First-principles data

| Formula | Space group | System | Functional | Remark | Result |
|---|---|---|---|---|---|
| ZrSiO4 | No. 141 | aluminum incorporated on the silicon sublattice, charge +1, spin 1, about C2 symmetry, nucleus: O with 1 Si at 1.63 Å and 2 Zr at 2.12 to 2.34 Å, 2.79 Å from the atom with the most spin, mean of 2 alike | r2SCAN on HSE06 geometries | a lower, rearranged state exists; in a test radical the isotropic part was over 25% off the all-electron value | isotropic ¹⁷O hyperfine constant A_iso -3.39 MHz; ¹⁷O anisotropic HFCC A_aniso (A∥ = A_iso + 2A_aniso) -3.66 MHz |
| the reaction 5 RhF6(g) + 13 SiH3CH3(g) → Rh5Si3(s) + 10 SiF3CH3(g) + 39/2 H2(g) + 3 CH3(g) | - | - | CCSD(T) with measured sublimation enthalpies and rev-vdW-DF2's formation energy of the solid | - | enthalpy of reaction at 298 K -97.40 eV |
| layered hexagonal (held flat) AlN with Y on 16.7% of the cation sites, with the dopants confined to every second basal plane | - | stress-free, Al40Y8N48 cell | DFT-PBEsol | not checked against measurements | a lattice parameter 3.419 Å; lattice parameter c 4.353 Å |
| α-cristobalite SiO2(101) with 4.9 single silanols per nm² | - | reaction O-SbCl2* + Te(SiMe3)2 → O-SbCl(Te(SiMe3))* + SiMe3Cl (ligand swap with a co-reactant; following O-H* + SbCl3 → O-SbCl2* + HCl; the grafted Sb is bonded to one O of the surface), 1.63 nm² cell | r2SCAN+rVV10 | - | ZPE shift of the forward reaction barrier, from the adsorbed state 0.01 eV; zero-point vibrational energy (ZPVE) correction to the TS energy, relative to the separated reactants 0.02 eV; change in the pre-reaction adsorption energy on including ZPE 0.01 eV; ΔZPE of reaction (separated reactants → separated products) -0.01 eV |
| wurtzite GaN | - | boron interstitial, net charge +1 e | DFT-HSE06 | - | smallest eigenvalue of the on-site force-constant matrix of B 4.0 eV/Å²; intermediate principal value of the onsite force-constant tensor Φii of the boron atom 4.0 eV/Å²; B self-force constant along the stiffest principal axis 88.0 eV/Å² |
| exchange reaction YCl3(g) + Al(C2H5)3(g) → Y(C2H5)Cl2(g) + Al(C2H5)2Cl(g) | - | - | r2SCAN-D4//ωB97X-D3(BJ) | not checked against measurements | ΔH_rxn at 298 K 45.2 kJ mol⁻¹ |
| rutile (TiO2) | - | complex of magnesium incorporated on the titanium sublattice and the oxygen vacancy, charge -1, spin 1/2, about C1 symmetry, nucleus: Ti with 6 O at 1.88 to 2.02 Å, 2.93 Å from the atom with the most spin | PBEsol on HSE06 geometries | hardly checked against measurements for such a metal; much of the isotropic part may be the PAW potential's error; the orbital term is left out, and may be large | isotropic HFCC of titanium-47 1.97 MHz |
| amorphous HfOF2 | - | reaction Hf(HCOO)* + 3 F* → Hf vacancy + HfF3(HCOO)(g) at a top Hf atom (originally bonded to 6 F), cell area 1.39 nm² | r2SCAN+rVV10 | not checked against measurements; one site of one small amorphous model | ΔE_des of the etch product 3.47 eV |
| vacancy-compensated Sc-doped Hf0.5Zr0.5O2 in the antipolar Pbca structure, 12.5% Sc on cation sites, 3.12% V_O on O sites | - | in-plane lattice fixed to the polar phase's (111) plane at -2% biaxial strain, most stable orientation of this phase, one Hf14Zr14Sc4O62 special quasirandom structure | HSE06 on r2SCAN+rVV10 geometries | not checked against measurements; the polar phase is strongly distorted | energy relative to the polar orthorhombic Pca2_1 film 5.2 meV per formula unit |
| Rh | No. 225 | randomly distributed Ga_Rh substitutional defects, defect-to-lattice-site ratio 2.9:100 | DFT-PBEsol | - | RMS atomic displacement from lattice sites 0.01 Å; largest principal strain against the equal-volume perfect lattice in any cell, good to 2 points 0.1 % |
| clean Cu(100) | - | surface Cu atom (bonded to 8 Cu, and to N of the adsorbate; 0.2 Å above the adsorbate-free surface's top heavy atom; one of 3 alike) beside the adsorbed product of the step Ti(NMe2)4 → Ti(NMe2)3* + NMe2*, adsorbed at an areal density of 0.99/nm² | r2SCAN+rVV10 | the product may have lower forms | d_min(Cu–Cu) 2.51 Å; longest Cu–Cu bond length 2.60 Å; surface–adsorbate Cu–N bond length 2.00 Å |
| Ge-for-W substitution in amorphous W36Si14N50 | - | mean across local environments, one per site | DFT-r2SCAN | not checked against measurements; a learned potential made the glass; only 1 site gave a value; sites were chosen for an easy hop of the host's atom | dopant–vacancy pair binding energy, adjacent W vacancy, positive if attractive 0.65 eV |
| AlSb | No. 216 | arsenic incorporated on the antimony sublattice, zero net charge | PBEsol (partly with r2SCAN force constants) + T-matrix | not checked against measurements | ν_res, lowest resonant scattering frequency of phonons, sharp or broad, from phase shifts 2.8 THz |
| reaction Co(acac)3* → Co(CH3C(O)CHC(CH2)O)(acac)2* + H* on Si-terminated CoSi2(111) precovered with 6.1 H per nm² | - | 1.49 nm² cell, acac: acetylacetonate | rev-vdW-DF2 | - | breaking C-H bond distance at the TS 1.53 Å; magnitude of the imaginary frequency at the transition state in the rigid-slab approximation 1052 1/cm; transition-state net Bader charge of the adsorbate -1.34 e; ZPE(TS) − ZPE(reactant state) -0.24 eV |
| a-In–Ga–Zn–O with cation ratio In:Ga:Zn = 1:2:1 | - | Zn atom (with a share of the trapped electrons; neighbours O at 2.00, 2.06 and 2.16 Å; nearest metal Zn at 2.53 Å; 6.23 Å from the defect) at interstitial H (charge -1; as a hydroxyl; nearest metals Ga at 2.5 Å, In at 2.7 Å, In at 3.0 Å, Ga at 3.1 Å and Zn at 3.1 Å) | LAK ΔSCF on r2SCAN geometries | not checked against measurements; a learned potential made the glass; it may ionize in a larger cell; metals trap two of the electrons, and in HSE06 such forms are almost never as stable as charge +1; without the cell's charged background, about 0.2 eV higher per unit of positive charge | EB(Zn 2p) − ⟨EB(Zn 2p, defect-free film)⟩ -0.49 eV |
| an O vacancy near the interface of HfO2 on GaN(0001) | - | 3.5 Å into the amorphous HfO2 from interface 2, the N face, (000-1), of GaN against HfO2, at a site bonded to 4 Hf, Fermi level at the VBM of GaN, against O2 molecules | HISS | one site in one model; includes a wider rearrangement of the stack; a nearby site is lower; a lower state of another sort isn't counted; not converged with the cell's size; a lower structure may be missing; not checked against measurements | defect formation energy E_f for q = +2 -2.44 eV |
| gaseous styrene | - | - | G0W0@ωB97X-D3(BJ)//ωB97X-D3(BJ) | - | IE of occupied level 1, numbered from the top with degenerate levels merged 8.6 eV; IE of occupied level 2, numbered from the top with degenerate levels merged 9.3 eV; IE of occupied level 3, numbered from the top with degenerate levels merged 10.8 eV; IE of occupied level 4, numbered from the top with degenerate levels merged 12.2 eV; IE of occupied level 5, numbered from the top with degenerate levels merged 12.8 eV; IE of occupied level 6, numbered from the top with degenerate levels merged 13.2 eV |
| the reaction Ir(acac)(CO)2* → Ir(CO)2* + acac* on Ir(111) precovered with 15.5 Zn per nm² | - | 1.61 nm² cell, acac: acetylacetonate | harmonic transition-state theory on RPBE//rev-vdW-DF2 | DFT didn't follow the whole path; may be too fast, as any rise to the separated fragments isn't counted | log10 of the fraction of gas-phase collisions with the surface that lead to reaction at 300 °C -22.8 |
| SiH(CH3)3* → Si(CH3)3* + H* on Mo(110) precovered with 5.3 I/nm² | - | A = 1.12 nm² | rev-vdW-DF2 | this method missed its lab check on clean surfaces' barriers; the clean surface's value is doubtful; it binds differently on the clean surface | TS energy shift, covered minus clean surface, gas-referenced 0.51 eV |
| hydroxylated (10-10) facet of hexagonal wurtzite ZnO holding 3.0 H2O molecules per nm² alongside 3.0 terminal and 3.0 bridging OH groups per nm² | - | band of the Zn-O stretch of OH2 bonded to Zn (mixed with the antisymmetric Zn-O stretch of OH bonded to three Zn; 4 modes per cell), simulation cell of 1.3 nm² | rev-vdW-DF2 | such values missed their lab check in r2SCAN+rVV10 | mean harmonic wavenumber weighted by IR intensity 374 1/cm |
| amorphous In-Ga-Zn oxide (In:Ga:Zn = 1:4:1) | - | O atom (bonded to 2 In and 1 Ga; to 2 In and 2 Ga without the defect; 2.94 Å from the defect) at an O vacancy holding one H (charge +1; as H on metal; the missing O was bonded to 1 In, 2 Ga and 1 Zn; nearest metals Ga at 1.8 Å, In at 2.3 Å, Ga at 2.8 Å, Zn at 2.9 Å and Zn at 3.2 Å) | HSE06 on r2SCAN geometries | such values missed their lab check; a learned potential made the glass | ¹⁷O C_Q -3.61 MHz |
| Al4Sb3As | No. 215 | silicon incorporated on the arsenic sublattice, alloy with an ordered atomic arrangement | r2SCAN+rVV10 with HSE06 band edges | this method missed its lab check | highest stable defect charge state 0.00 e; lowest charge state that is stable -1 e |
| gas-phase reaction SiF4 + CH3SH → SiF3SCH3 + HF | - | - | ωB97X-D3(BJ) | - | length of the newly formed Si–S bond in the first product 2.08 Å; Mayer bond index for the Si-S bond formed in the first product 1.26; first product's Hirshfeld charge on silicon 0.54 e; r(H–F) for the bond formed in the second product 0.93 Å; BO_Mayer(H–F) of the new bond in product 2 0.97 |
| MoP | No. 187 | vacancy-assisted bismuth migration, on the P sublattice, in a pair with one P vacancy | optB86b-vdW on r2SCAN geometries | the same calculation in r2SCAN missed its lab check | activation energy for diffusion with a frozen-in vacancy concentration 2.35 eV |
| displacement of 3 H2O from [Ce(C3H3O4)(OH)(H2O)6]²⁺(aq) by C3H2O4²⁻(aq) to form [Ce(C3H2O4)2(H2O)4](aq) | - | ligand, in any protonation state: malonate | PBE0-D3(BJ)/SMD//B3LYP-D4 with no outer waters | the same calculation in ωB97M-V/SMD missed its lab check; the method's mean absolute error on like measurements is 10.0 log units | log10 of the stability constant at 25 °C 21.4 |
| InGaZnO4 (R3m) with Hf on 4% of the In sites (4.9×10²⁰ cm⁻³) | - | crystal with Ga and Zn in separate layers, periodic array of neutral dopants, at the undoped r2SCAN lattice, site symmetry 3m, no spin-orbit coupling | DFT-r2SCAN | the same calculation in HSE06 missed its lab check; another form is close in energy, and other methods may prefer it | m*_opt ∥ c (undoped host, rigid bands, same n) 0.355 m_0; optical mass tensor component normal to c for undoped host bands rigidly filled to the same electron density 0.354 m_0 |
| amorphous Ga-Zn oxide (Ga:Zn = 5:1) | - | O atom (bonded to 3 Ga and 1 Zn at 1.88 to 2.20 Å), defect-free, quenched sample 4 | r2SCAN with semicore states | such values missed their lab check; a learned potential made the glass | ¹⁷O C_Q 4.26 MHz |
| Ga vacancy near the interface of a HfO2 layer on a GaAs(110) substrate | - | depth 7.1 Å in GaAs from interface 2, the lower (110) GaAs face in contact with HfO2, bonded to 4 As | DFT-HSE06 | one site in one model; a metastable level; the defect moves or rebonds away from this site; this method missed its lab check | (0/-1) charge transition level below the CBM of amorphous HfO2 2.29 eV |
| the gas-phase protolysis Al(CH3)F2 + HF → AlF3 + CH4 | - | - | PBE0-D3(BJ)//ωB97X-D3(BJ) | the same calculation in ωB97M-V missed its lab check on activation energies | 298 K activation enthalpy for the singlet channel measured from the separated-reactant asymptote -28.4 kJ mol⁻¹ |
| amorphous ternary oxide containing gallium and zinc in a mole ratio of 1 to 2 | - | Zn atom (bonded to 3 O; to 4 O without the defect; 1.89 Å from the defect) at an O vacancy holding one H (charge -1; as H on metal; the missing O was bonded to 1 Ga and 3 Zn; nearest metals Zn at 1.8 Å, Zn at 1.9 Å, Zn at 1.9 Å, Ga at 2.3 Å and Zn at 3.2 Å) | DFT-r2SCAN | not checked against measurements; a learned potential made the glass; metals trap two of the electrons, and in HSE06 such forms are almost never as stable as charge +1; without the cell's charged background, about 0.2 eV higher per unit of positive charge; with the core hole its sign may differ | Zn 1s BE shift (initial state only) vs. mean Zn BE of the defect-free film 0.12 eV; ΔEB(Zn 1s, initial state) with respect to the same site in the defect-free cell 0.48 eV |
| exchange reaction Si(CH3)3(OCH3)(g) + Al(CH3)3(g) → Si(CH3)4(g) + Al(CH3O)(CH3)2(g) | - | - | transition-state theory with Eckart tunneling on r2SCAN-D4//ωB97X-D3(BJ) | not checked against measurements | log10 k at 100 °C (high-pressure limit, k in cm³ molecule⁻¹ s⁻¹) -23.2; log10 k at 200 °C (high-pressure limit, k in cm³ molecule⁻¹ s⁻¹) -21.8; log10 k at 300 °C (high-pressure limit, k in cm³ molecule⁻¹ s⁻¹) -20.8; log10 k at 400 °C (high-pressure limit, k in cm³ molecule⁻¹ s⁻¹) -20.1 |
| hexagonal La2O3 | No. 164 | gold incorporated on the lanthanum sublattice | G₀W₀@r2SCAN + r2SCAN relaxation energies | spin-orbit coupling matters here, and is left out; less sure for a partly filled d or f shell; r2SCAN misplaces the host's 4f levels; the carriers may be the host's own; a charge may not be stable; the host's gap may be too narrow; not converged with the cell's size; not checked against measurements | (4+/3+) CTL above the VBM 0.41 eV; (3+/2+) CTL above the VBM 0.35 eV; (2+/0) CTL above the VBM 0.97 eV |